Computed values

compound & symmetry & case & functional & calculated VBM–CBM gap [eV] \\
\hline
(001)-oriented orthorhombic CuSrS2 surface & Cmcm, orthorhombic & t_film = 9.0 Å & HSE06 hybrid DFT & 1.5 \\
monoclinic ZnHgMg2SeS3 & Cm, monoclinic & - & DFT (PBEsol) & 1.5 \\
(10-11)-oriented trigonal Ca2RaSb2 surface & P-3m1, trigonal & t_film = 11.9 Å & HISS+SOC & 2.0 \\
GaRhCaSr & - & (11-20)-oriented film, thickness ≈ 11 Å, indices referred to the ordered cell, In substituted for the outermost Ga & DFT (PBEsol) & 0.0 \\